Calculated properties

* Y<sub>2</sub>GeO<sub>5</sub> (C2/c), +2.4% biaxial strain in the (100) plane: HSE06@PBE calculated lowest direct bandgap 5.857 eV
* ZnCdS<sub>2</sub> (R3m): r2SCAN+rVV10 calculated lowest direct bandgap 1.756 eV
* beta-NaS, at 4 GPa: HSE06@PBE calculated lowest direct bandgap 2.403 eV
* Al<sub>4</sub>Ga<sub>4</sub>As<sub>7</sub>Sb (Pm), -3% uniaxial strain along [001]: GGA-PBEsol calculated lowest direct bandgap 0.423 eV